We ran rev-vdW-DF2 on a (010) slab of AlInScN3 (space group #15) (14.0 Å thick layer) and found that its work function is 4.99 eV.

When a (100) slab of MnSr2O3F (space group #129) (5.7 Å thick layer) is calculated with HSE06 hybrid DFT (remark: not the ground state), the magnetic moment is 0.57 μB/atom.

We ran DFT (PBEsol) on I substituting for Te (4-fold site) in CsGdZnTe3 (space group Cmcm) (1 in 18) and found that its lattice constant a is 4.409 Å, its lattice constant b is 16.80 Å, its lattice constant c is 11.65 Å, its mean distance from the doped site to its 4 nearest neighbours is 3.158 Å and its change in volume per atom is 1.478 %.

When a (11-20) slab of SnPbMgSe3 (space group #156) (6.2 Å thick layer) is calculated with HSEsol, the ionization potential is 4.92 eV.

We ran DFT (PBEsol) on the Ru_Si defect in C54 TiSi2 (space group #70) (1 out of 24) and found that its substitution energy is 1.45 eV.

We ran vdW-DF-C09 on a (100) slab of Ni2PtW (space group #119) (7.3 Å thick layer) and found that its density of states within about 0.2 eV of the Fermi level is 0.799 states/eV per atom.

When the Ba_Sr defect (8-fold site) in HfSrO3 (space group #63) (1 out of 8) is calculated with r2SCAN+SOC, the substitution energy is 0.12 eV.

When the (100) surface of Au3Ag6In2 (space group C2/m) (8.7 Å film) is calculated with HSE06 hybrid DFT, the theoretical band gap is 0.00 eV.

We ran PBEsol+SOC on a (110) slab of RhMnHf2 (space group #225) (4.5 Å thick layer) and found that its magnetic moment is 0.39 μB/atom.

We ran DFT (PBEsol) on the Vac_P[0] defect (9-fold site) in Ni6ScP4 (space group #187) (relative to the pure elements, supercell of 33 atoms) and found that its formation energy is 2.41 eV.

We ran r2SCAN meta-GGA on Fe2VTiTa2 (space group #12) and found that its density is 11.23 g/cm³, its mean distance to the nearest neighbour is 2.536 Å, its mean distance from V to its 6 nearest neighbours is 2.465 Å and its mean distance from Ti to its 6 nearest neighbours is 2.467 Å.

When a (100) slab of TiSiSb (space group #129) (5.4 Å thick layer) is calculated with DFT (PBEsol), the surface energy is 1.71 J/m2.